Computed values

We ran hybrid DFT (HSE06) on the Mo-Rh-Ir compound Mo3Rh4Ir (space group Cmm2, orthorhombic) (remark: doubtful: it includes the strain energy of another functional's geometry) and found that its E_form is -0.15 eV/atom. We ran DFT (r2SCAN) on potassium chromium selenide (K2CrSe2) (space group Ibam, orthorhombic) (remark: not the ground state) and found that its E_form is -1.07 eV/atom. When iron aluminum germanide (Fe6AlGe) (space group P4/mmm, tetragonal) is calculated with PET-OMat-S (machine-learned potential), the E_form is -0.15 eV/atom. We ran hybrid DFT (HSE06) on K7 Li5 O16 Sb4 (space group P2, monoclinic) (remark: doubtful: it includes the strain energy of another functional's geometry) and found that its E_form is -1.60 eV/atom. When barium calcium telluride (BaCa3Te4) (space group Cmmm, orthorhombic) is calculated with hybrid DFT (HSE06), the E_form is -1.86 eV/atom. When Br2 Cl2 Li1 Tl1 (space group Cm, monoclinic) is calculated with PET-OMat-S+D3(BJ) (machine-learned potential), the E_form is -1.23 eV/atom. We ran DFT-PBEsol on the Cr-Ni-Co-Al compound CrNiCo4Al2 (space group R-3m, rhombohedral) and found that its E_form is -0.22 eV/atom. We ran PET-MAD-S 1.6 (machine-learned potential) on Hg2 Si1 Te4 (space group P1, triclinic) and found that its E_form is -0.12 eV/atom.